First-principles data

Q: What does DFT-PBEsol give for orthorhombic Na2Pd3O4 (sodium palladium oxide) [Immm, No. 71] (uniaxially strained by -1% along [001]) (remark: without LO-TO splitting)?
A: The top zone-centre optical mode is 567 cm-1.

Task: estimate the DFT-HSE06 result for tetragonal intermetallic LaSc2Ga3 [P4/mmm, No. 123] (ε_biax = +1.6% in the (001) plane, all other strains zero) (remark: without LO-TO splitting).
Answer: top zone-centre optical mode 221 cm-1